Computed values

Li6Ti2O7 (space group P-1)
functional: r2SCAN meta-GGA
mean atomic volume: 9.2 Å³ per atom

Na$_{2}$YNpTe$_{4}$ (space group P2/m, no. 10)
functional: r²SCAN+rVV10
mean atomic volume: 32.0 Å³ per atom

C$_{14}$H$_{13}$N$_{3}$O$_{2}$ (space group P-1, no. 2)
functional: r²SCAN+rVV10
mean atomic volume: 9.4 Å³ per atom

LaYCr$_{2}$O$_{8}$ (space group I-4m2, no. 119)
functional: r²SCAN+U
mean atomic volume: 14.1 Å³ per atom